Calculated properties

LiBe3GaS5 (P1)
functional: r2SCAN
formation energy: -1.18 eV/atom

AlTeBr3Cl4 (P213)
functional: HSE06+D3
formation energy: -1.01 eV/atom

AuTi3O (Pm-3m)
functional: r2SCAN
formation energy: -1.42 eV/atom

Tl5Li3Sb (P63/mcm)
functional: r2SCAN
formation energy: -0.15 eV/atom

TbNa2RbCl6 (R3)
functional: PBEsol
formation energy: -2.10 eV/atom

Na2KB3O6 (P-1)
functional: r2SCAN
formation energy: -2.43 eV/atom

La2CoAlO6 (R-3)
functional: r²SCAN+U
formation energy: -3.13 eV/atom

NaPH2 (Imm2)
functional: r2SCAN
formation energy: -0.25 eV/atom

chalcopyrite AlAgTe2
functional: r²SCAN+rVV10
formation energy: -0.40 eV/atom

RbBaLaBr6 (P-6), no spin
functional: r²SCAN+rVV10
formation energy: -2.34 eV/atom

Au2BaO4 (Cmmm)
functional: r2SCAN
formation energy: -1.13 eV/atom

TiBH (R-3m)
functional: r2SCAN
formation energy: -0.82 eV/atom

Mg2BaLi2Ge2 (R-3m)
functional: r²SCAN+rVV10
formation energy: -0.51 eV/atom

VBaLiO4 (Cc)
functional: r2SCAN
formation energy: -2.89 eV/atom

ZnNi4La (P-6m2)
functional: r2SCAN
formation energy: -0.29 eV/atom

AuCaCl3 (P2/m)
functional: PBE0
formation energy: -1.61 eV/atom